Simulation summary

| Formula | Case | Method | Remark | Base-10 logarithm of the equilibrium fractional coverage of the intact adsorbate at 250 °C, without reactions |
|---|---|---|---|---|
| amorphous Ta2O5 with 4.7 OH per nm² | butylphosphonic acid adsorbed, 1.27 nm² cell, gas at 10 Pa | transition-state theory on r2SCAN+rVV10 | not checked against measurements; one patch of a glass that a learned potential made; the slab has a lower form | 0.0 |